First-principles data

| compound | system | functional | remark | core-level Bi 4f binding-energy shift (relative to Bi on Si's site at charge +1) [eV] |
|---|---|---|---|---|
| diamond cubic elemental silicon | Bi_Si-N_i pair, charge 0, atom: Bi with 4 Si at 2.62 to 2.83 Å, part of the defect | PBEsol ΔSCF on r²SCAN geometries | such values missed their lab check, which had only other elements; one k-point can split like atoms by about 0.3 eV; the frozen core may make Bi's shifts too large | -0.79 |